Computed values

## STe2Zn3 (Imm2)
LDA results
remark: doubtful: it includes the strain energy of another functional's geometry
formation enthalpy: -0.5 eV/atom

## C2NbZr2 (C2/c)
r2SCAN results
average volume per atom: 15 Å³ per atom